GdSiI (P-3m1)
functional: r2SCAN+rVV10
magnetization M: 0.00 μ_B/atom

Rh6CoCr5 (Immm)
functional: DFT (r2SCAN)
magnetization M: 0.00 μ_B/atom